DFT results

| formula | symmetry | system | method | remark | result |
|---|---|---|---|---|---|
| Co₂IrW | - | (010) thin film, film thickness ca. 9 Å, Miller–Bravais indices {10-10} in the hexagonal parent, Ru substitution at the outermost Ir positions | GGA-PBEsol | - | WF 4.82 eV |
| MgZnGeSiO6 | Cc | - | DFT-LDA | doubtful: it includes the strain energy of another functional's geometry | E_f -2.47 eV per atom |
| Sc8Ta | I4/mmm | neutral H interstitial, 27-atom cell, Ta-rich | GGA-PBEsol | - | E_form -0.91 eV |
| CuAg₅ | Cm | (010)-oriented surface, 8.5 Å thick film | HSE | - | electronic DOS in a window of about ±0.2 eV centered on the Fermi energy 0.234 states/eV per atom |
| Cu₄CaP₂ | P2/m | - | r²SCAN | - | volume 14.3 Å3/atom |
| Ni₅CuSc₅Mg | Cm | - | GGA-PBEsol | - | E_f -0.41 eV per atom |
| Bi₄InSe₇ | P3̄m1 | - | rVV10 | - | electronic DOS in a window of about ±0.4 eV centered on the Fermi energy 0.243 states/eV per atom |
| Hf₂PSe₂ | R3̄m | - | r2SCAN+D3(BJ) | - | volume 21.8 Å3/atom |
| Co₁₀FeMn₃ | Pm | - | r²SCAN | doubtful | net spin moment 1.73 Bohr magnetons per atom |
| CrSnInF₆ | P3 | two-dimensional crystal, 2-layer stack | LDA+U | doubtful | ionization energy 8.46 eV |
| ordered PbS₀.₇₅Se₀.₂₅ | P2₁/m | (010)-oriented surface, 8.4 Å thick film | GGA-PBEsol | - | γ_surf 0.35 J m-2 |
| FeMn₂Sr₃O₉ | P3m1 | neutral Sr monovacancy (VSr) (site 2 of 3), 45-atom simulation cell, with respect to the elemental phases | r2SCAN+rVV10 | doubtful: it includes the strain energy of another functional's geometry | E_form 9.50 eV |